the gas-phase ligand exchange MoI4 + SiH3N(CH3)2 → Mo(N(CH3)2)I3 + SiH3I / transition-state theory with Eckart tunneling on PW6B95-D3(BJ)//ωB97X-D3(BJ) (remark: not checked against measurements) / log10 of the rate constant in cm³ molecule⁻¹ s⁻¹ (100 °C, high-pressure limit) -19.2 / log10 of the rate constant in cm³ molecule⁻¹ s⁻¹ (200 °C, high-pressure limit) -18.4 / log10 of the rate constant in cm³ molecule⁻¹ s⁻¹ (300 °C, high-pressure limit) -17.9 / log10 of the rate constant in cm³ molecule⁻¹ s⁻¹ (400 °C, high-pressure limit) -17.5
ligand redistribution TaH(CH₃)₃Cl(g) + SiH₄(g) → TaH₂(CH₃)₃(g) + SiH₃Cl(g) / transition-state theory with Eckart tunneling on PW6B95-D3(BJ)//ωB97X-D3(BJ) (remark: not checked against measurements) / log10 of the rate constant in cm³ molecule⁻¹ s⁻¹ (100 °C, high-pressure limit) -25.1 / log10 of the rate constant in cm³ molecule⁻¹ s⁻¹ (200 °C, high-pressure limit) -22.7 / log10 of the rate constant in cm³ molecule⁻¹ s⁻¹ (300 °C, high-pressure limit) -21.1 / log10 of the rate constant in cm³ molecule⁻¹ s⁻¹ (400 °C, high-pressure limit) -19.9
the gas-phase protolysis SiH2(CH3)(N(CH3)2) + H2 → SiH3N(CH3)2 + CH4 / transition-state theory with Eckart tunneling on r2SCAN-D4//ωB97X-D3(BJ) (remark: the same calculation in ωB97M-V missed its lab check on rates) / log10 of the rate constant in cm³ molecule⁻¹ s⁻¹ (100 °C, high-pressure limit) -47.2 / log10 of the rate constant in cm³ molecule⁻¹ s⁻¹ (200 °C, high-pressure limit) -40.1 / log10 of the rate constant in cm³ molecule⁻¹ s⁻¹ (300 °C, high-pressure limit) -35.3 / log10 of the rate constant in cm³ molecule⁻¹ s⁻¹ (400 °C, high-pressure limit) -31.9
gas-phase abstraction MoO2(acac)2 + OH → MoO2(CH3C(O)CHC(CH2)O)(acac) + H2O, acac: acetylacetonate / transition-state theory with Eckart tunneling on PBE0-D3(BJ)//ωB97X-D3(BJ) (remark: not checked against measurements; overstated, as the saddle lies below the reactants) / log10 of the rate constant in cm³ molecule⁻¹ s⁻¹ (100 °C, high-pressure limit) -10.7 / log10 of the rate constant in cm³ molecule⁻¹ s⁻¹ (200 °C, high-pressure limit) -11.3 / log10 of the rate constant in cm³ molecule⁻¹ s⁻¹ (300 °C, high-pressure limit) -11.6 / log10 of the rate constant in cm³ molecule⁻¹ s⁻¹ (400 °C, high-pressure limit) -11.8
the gas-phase ligand exchange GeH2(CH2CH3)2 + Zn(C2H5)2 → GeH(CH2CH3)3 + ZnH(C2H5) / transition-state theory with Eckart tunneling on PBE0-D3(BJ)//ωB97X-D3(BJ) (remark: not checked against measurements) / log10 of the rate constant in cm³ molecule⁻¹ s⁻¹ (100 °C, high-pressure limit) -33.5 / log10 of the rate constant in cm³ molecule⁻¹ s⁻¹ (200 °C, high-pressure limit) -29.8 / log10 of the rate constant in cm³ molecule⁻¹ s⁻¹ (300 °C, high-pressure limit) -27.4 / log10 of the rate constant in cm³ molecule⁻¹ s⁻¹ (400 °C, high-pressure limit) -25.7
the gas-phase oxidative addition MoBr4 + CH3CH2I → Mo(C2H5)Br4I / transition-state theory with Eckart tunneling on PBE0-D3(BJ)//ωB97X-D3(BJ) (ωB97X-V for some structures) (remark: the same calculation in ωB97M-V missed its lab check on rates; spin-contaminated; needs a change of spin, so may be far slower; may be far slower at low pressure; a path in another spin may be far faster; backside and radical paths weren't searched) / log10 of the rate constant in cm³ molecule⁻¹ s⁻¹ (100 °C, singlet path, high-pressure limit) -36.0 / log10 of the rate constant in cm³ molecule⁻¹ s⁻¹ (200 °C, singlet path, high-pressure limit) -31.6 / log10 of the rate constant in cm³ molecule⁻¹ s⁻¹ (300 °C, singlet path, high-pressure limit) -28.6 / log10 of the rate constant in cm³ molecule⁻¹ s⁻¹ (400 °C, singlet path, high-pressure limit) -26.5
gas-phase protolysis MgCp2 + CH3OH → Mg(CH3O)Cp + CpH / transition-state theory with Eckart tunneling on PW6B95-D3(BJ)//ωB97X-D3(BJ) (remark: the same calculation in ωB97M-V missed its lab check on rates) / log10 of the rate constant in cm³ molecule⁻¹ s⁻¹ (100 °C, high-pressure limit) -16.9 / log10 of the rate constant in cm³ molecule⁻¹ s⁻¹ (200 °C, high-pressure limit) -16.2 / log10 of the rate constant in cm³ molecule⁻¹ s⁻¹ (300 °C, high-pressure limit) -15.7 / log10 of the rate constant in cm³ molecule⁻¹ s⁻¹ (400 °C, high-pressure limit) -15.3
gas-phase protolysis Cu(iPr-amd) + (CH3)3CNH2 → Cu((CH3)3CNH) + HiPr-amd, HiPr-amd: N,N'-diisopropylacetamidine, iPr-amd: N,N'-diisopropylacetamidinate / transition-state theory with Eckart tunneling on ωB97M-V//ωB97X-D3(BJ) (remark: this method missed its lab check on rates; in ωB97M-V at 300 °C it's limited by the products' separation, so only an upper bound; overstated, as the saddle lies below the reactants; the pair may be trapped as a complex) / log10 of the rate constant in cm³ molecule⁻¹ s⁻¹ (100 °C, high-pressure limit) -18.3 / log10 of the rate constant in cm³ molecule⁻¹ s⁻¹ (200 °C, high-pressure limit) -16.2 / log10 of the rate constant in cm³ molecule⁻¹ s⁻¹ (300 °C, high-pressure limit) -14.8 / log10 of the rate constant in cm³ molecule⁻¹ s⁻¹ (400 °C, high-pressure limit) -13.9
gas-phase reaction of Ga(CH₃)₃ with CH₃CH(CH₃)OH to form Ga(CH₃CH(CH₃)O)(CH₃)₂ by proton transfer and CH₄ elimination / transition-state theory with Eckart tunneling on r2SCAN-D4//ωB97X-D3(BJ) (remark: the same calculation in ωB97M-V missed its lab check on rates) / log10 of the rate constant in cm³ molecule⁻¹ s⁻¹ (100 °C, high-pressure limit) -16.8 / log10 of the rate constant in cm³ molecule⁻¹ s⁻¹ (200 °C, high-pressure limit) -16.5 / log10 of the rate constant in cm³ molecule⁻¹ s⁻¹ (300 °C, high-pressure limit) -16.2 / log10 of the rate constant in cm³ molecule⁻¹ s⁻¹ (400 °C, high-pressure limit) -16.0
the gas-phase reaction HfI4 + Si(OH)(CH3)(OSiH3)2 → Hf(OSi(CH3)(OSiH3)2)I3 + HI, second reactant: a molecular model of a silanol beside a methyl; surface modeled: a low-k organosilicate / transition-state theory with Eckart tunneling on ωB97M-V//ωB97X-D3(BJ) (remark: not checked against measurements; another of the model's groups binds in the highest saddle, which may lie too low; overstated, as the saddle lies below the reactants) / log10 of the rate constant in cm³ molecule⁻¹ s⁻¹ (100 °C, high-pressure limit) -14.1 / log10 of the rate constant in cm³ molecule⁻¹ s⁻¹ (200 °C, high-pressure limit) -14.7 / log10 of the rate constant in cm³ molecule⁻¹ s⁻¹ (300 °C, high-pressure limit) -15.1 / log10 of the rate constant in cm³ molecule⁻¹ s⁻¹ (400 °C, high-pressure limit) -15.3
the gas-phase protolysis Sb(N(CH3)2)3 + N2H4 → Sb(N(CH3)2)2(NH2NH) + HN(CH3)2 / transition-state theory with Eckart tunneling on ωB97M-V//ωB97X-D3(BJ) (remark: this method missed its lab check on rates; part of the path wasn't followed, so the barrier may be higher) / log10 of the rate constant in cm³ molecule⁻¹ s⁻¹ (100 °C, high-pressure limit) -24.1 / log10 of the rate constant in cm³ molecule⁻¹ s⁻¹ (200 °C, high-pressure limit) -22.2 / log10 of the rate constant in cm³ molecule⁻¹ s⁻¹ (300 °C, high-pressure limit) -20.9 / log10 of the rate constant in cm³ molecule⁻¹ s⁻¹ (400 °C, high-pressure limit) -19.9
WCl₆ + CH₃SH → W(CH₃S)Cl₅ + HCl (gas-phase protonolysis) / transition-state theory with Eckart tunneling on ωB97M-V//ωB97X-D3(BJ) (ωB97X-V for some structures) (remark: this method missed its lab check on rates) / log10 of the rate constant in cm³ molecule⁻¹ s⁻¹ (100 °C, high-pressure limit) -26.0 / log10 of the rate constant in cm³ molecule⁻¹ s⁻¹ (200 °C, high-pressure limit) -23.4 / log10 of the rate constant in cm³ molecule⁻¹ s⁻¹ (300 °C, high-pressure limit) -21.7 / log10 of the rate constant in cm³ molecule⁻¹ s⁻¹ (400 °C, high-pressure limit) -20.4
gas-phase abstraction Cu(P(CH3)3)(acac) + NH2 → Cu(CH3C(O)CHC(CH2)O)(P(CH3)3) + NH3, acac: acetylacetonate / transition-state theory with Eckart tunneling on r2SCAN-D4//ωB97X-D3(BJ) (remark: not checked against measurements) / log10 of the rate constant in cm³ molecule⁻¹ s⁻¹ (100 °C, high-pressure limit) -13.6 / log10 of the rate constant in cm³ molecule⁻¹ s⁻¹ (200 °C, high-pressure limit) -13.5 / log10 of the rate constant in cm³ molecule⁻¹ s⁻¹ (300 °C, high-pressure limit) -13.4 / log10 of the rate constant in cm³ molecule⁻¹ s⁻¹ (400 °C, high-pressure limit) -13.3
gas-phase ligand exchange TiCpCl3 + Al(CH3)3 → Ti(CH3)Cl3 + Al(CH3)2Cp / transition-state theory with Eckart tunneling on r2SCAN-D4//ωB97X-D3(BJ) (remark: not checked against measurements; a lower saddle may exist) / log10 of the rate constant in cm³ molecule⁻¹ s⁻¹ (100 °C, high-pressure limit) -36.9 / log10 of the rate constant in cm³ molecule⁻¹ s⁻¹ (200 °C, high-pressure limit) -32.6 / log10 of the rate constant in cm³ molecule⁻¹ s⁻¹ (300 °C, high-pressure limit) -29.8 / log10 of the rate constant in cm³ molecule⁻¹ s⁻¹ (400 °C, high-pressure limit) -27.7
abstraction B(CH₃)₃(g) + Br(g) → B(CH₂)(CH₃)₂(g) + HBr(g) / transition-state theory with Eckart tunneling on PW6B95-D3(BJ)//ωB97X-D3(BJ) / log10 of the rate constant in cm³ molecule⁻¹ s⁻¹ (100 °C, high-pressure limit) -15.6 / log10 of the rate constant in cm³ molecule⁻¹ s⁻¹ (200 °C, high-pressure limit) -14.7 / log10 of the rate constant in cm³ molecule⁻¹ s⁻¹ (300 °C, high-pressure limit) -14.0 / log10 of the rate constant in cm³ molecule⁻¹ s⁻¹ (400 °C, high-pressure limit) -13.6
the gas-phase protolysis SiH2I2 + PH3 → PH2SiHI2 + H2 / transition-state theory with Eckart tunneling on r2SCAN-D4//ωB97X-D3(BJ) (remark: the same calculation in ωB97M-V missed its lab check on rates) / log10 of the rate constant in cm³ molecule⁻¹ s⁻¹ (100 °C, high-pressure limit) -40.0 / log10 of the rate constant in cm³ molecule⁻¹ s⁻¹ (200 °C, high-pressure limit) -34.7 / log10 of the rate constant in cm³ molecule⁻¹ s⁻¹ (300 °C, high-pressure limit) -31.0 / log10 of the rate constant in cm³ molecule⁻¹ s⁻¹ (400 °C, high-pressure limit) -28.4